Computed values

CaZn3In [I4mm, no. 107] (-1% biaxial strain in the (100) plane) was studied in MACE-MPA-0 (machine-learned potential), where its energy relative to the unstrained cell equals 1.046 meV/atom and its mean in-plane stress, positive in tension equals -0.785 GPa. Co4CuSe8 [F-43m, no. 216] (+2.4% uniaxial strain along [001]) was studied in DFT-HSE06, where its calculated band gap equals 0.0 eV. Within SevenNet-0 (machine-learned potential), BaNa2GeSSe3 [Cm] (+2% biaxial strain in the (001) plane, other dimensions held) is found to have an energy relative to the unstrained cell of 3.209 meV/atom and a mean in-plane stress, positive in tension of 0.900 GPa. Within DFT-HSE06, PbSn2Se3 [Immm, no. 71] (+2.25% biaxial strain in the (001) plane) is found to have a calculated band gap of 0.0 eV. Within DFT-r2SCAN, MgCdZn4O6 [P3, no. 143] is found to have a volume of 13 Å³ per atom. Within PET-OMAD-S (machine-learned potential), CdNb2O6 [C2/m, no. 12] (-3.6% biaxial strain in the (001) plane, other dimensions held) is found to have an energy relative to the unstrained cell of 32.70 meV/atom and a mean in-plane stress, positive in tension of -11.59 GPa. epsilon-Ti2N [P42/mnm] was studied in AM05, where its density of states within about 0.2 eV of the Fermi level equals 0.479 states/eV per atom. Si5CSn4 [R3m, no. 160] (+1% biaxial strain in the (11-20) plane) was studied in DFT-r2SCAN, where its lattice constant c equals 50.36 Å, its density equals 4.372 g/cm³, its mean distance to the nearest neighbour equals 2.416 Å, its shortest distance from Sn to its first shell of neighbours equals 2.221 Å, its longest distance from Sn to its first shell of neighbours equals 2.629 Å and its strain normal to the (11-20) plane equals -0.570 %. Within PBEsol+D3, C20H12I2N4O4 [Cc, no. 9] is found to have a calculated band gap of 1.0 eV. BN [F-43m] (+2% biaxial strain in the (111) plane, other dimensions held) was studied in GFN1-xTB (tight binding), where its energy relative to the unstrained cell equals 14.92 meV/atom and its mean in-plane stress, positive in tension equals 19.40 GPa. Within PET-OMat-S (machine-learned potential), Sc4CoCu2Ga [R-3m, no. 166] is found to have an elastic constant C44 of 37.46 GPa, a Poisson's ratio (Hill average) of 0.316, a longitudinal speed of sound in a polycrystal of 5.194 km/s, a transverse speed of sound in a polycrystal of 2.693 km/s and an elastic Debye temperature of 348.2 K. ordered Ga1.5Al1.5N2As [P3m1, no. 156] was studied in DFT (LDA), where its density of states within about 0.4 eV of the Fermi level equals 0.128 states/eV per atom. Within DFT-PBEsol, TiIrO4 [Cmmm, no. 65] is found to have a volume of 11 Å³ per atom. TiHfIn [P4/nmm, no. 129] was studied in DFT-r2SCAN, where its density of states within about 0.2 eV of the Fermi level equals 0.925 states/eV per atom. Within AM05, Sc6SnGeS4 [C2/m] (remark: doubtful: it includes the strain energy of another functional's geometry) is found to have a formation energy of -1.5 eV per atom. Within vdW-DF2, Ruddlesden-Popper Ba2ZrO4 (+1.5% shear strain between [001] and [100]) is found to have an energy relative to the unstrained cell of 0.570 meV/atom and a shear stress of 0.682 GPa. CdGaSbS [R3m] was studied in SevenNet-l3i5+D3(BJ) (machine-learned potential), where its volume equals 27 Å³ per atom. VSnS2Se2 [C2/m, no. 12] was studied in r²SCAN+rVV10, where its lattice constant a equals 13.28 Å, its lattice constant b equals 3.547 Å, its lattice constant c equals 6.379 Å, its density equals 4.905 g/cm³, its mean distance to the nearest neighbour equals 2.478 Å and its β of the conventional cell equals 118.1 °. Mg2Pt9Ni [P4/mmm, no. 123] was studied in DFT-PBEsol (remark: without LO-TO splitting), where its highest zone-center phonon frequency equals 293 cm⁻¹. Sc2S2Se [R-3m, no. 166] was studied in HSE06+D3, where its bulk modulus equals 32 GPa. MgCu2SiSSe3 [Cm] (+1.6% biaxial strain in the (001) plane) was studied in DFT-HSE06, where its mean electron effective mass equals 0.19 electron masses. Within B1WC, BaCaCdP2 [Cmc21, no. 36] is found to have a calculated band gap of 1.7 eV. CaOF [C2/m, no. 12] (+1.2% biaxial strain in the (001) plane) was studied in DFT-r2SCAN (remark: doubtful), where its hole mass (harmonic mean over directions) equals 7.515 m_e. Sr4GeSeBr2 [P2/m, no. 10] was studied in DFT-PBEsol, where its formation energy equals -1.6 eV per atom. anatase TiO2 [I41/amd, no. 141] (-1% uniaxial strain along [100]) was studied in revM06, where its onset of strong absorption (10 per μm) equals 6.214 eV, its reflectance at 589 nm equals 12.76 %, its refractive index at 589 nm equals 2.111, its extinction coefficient at 589 nm equals 0.000, its refractive index at 193 nm equals 2.944 and its extinction coefficient at 193 nm equals 0.280. As measured, unstrained TiO2 (anatase, I41/amd) has a refractive index of 2.6 (at 589 nm, single listed index). Within DFT-r2SCAN, LaZnGe [P63/mmc, no. 194] (on the lattice of CaZnGe) is found to have a bulk modulus of 99 GPa. Within r²SCAN+D3(BJ), NdOI [P4/nmm] is found to have a hole mass (harmonic mean over directions) of 0.867 m_e and a largest spin moment on one atom of 2.679 μB. Within r²SCAN+D4, YbI2 [Pnnm, no. 58] is found to have a volume of 40 Å³ per atom. ordered Zr0.5Ti0.5MoSi [Pmn21, no. 31] was studied in DFT-PBEsol, where its elastic Debye temperature equals 519.9 K. Within MACE-MPA-0 (machine-learned potential), Fe3Co2Ni [P-3m1, no. 164] is found to have a formation energy of 0.0 eV per atom. Within DFT-r2SCAN, Rb2TaBr6 [Fm-3m, no. 225] (on the lattice of Cs2TaBr6) is found to have a mean distance to the nearest neighbour of 2.854 Å and a mean distance from the Rb site to its 12 nearest neighbours of 3.839 Å. Within HISS, a nanosheet of ordered W0.5Mo0.5S1.5Se0.5 (-2% uniaxial strain in its plane, at right angles to a shortest lattice vector) (remark: doubtful) is found to have an ionization potential of 6.4 eV.